Task: estimate the r2SCAN result for a neutral Pd-site vacancy (V_Pd) (next to 8 Pd and 4 Sb) in Pd5Cu2Sb in C2/m, No. 12 (32-atom cell, from the pure elements).
Answer: formation energy E_f 0.6 eV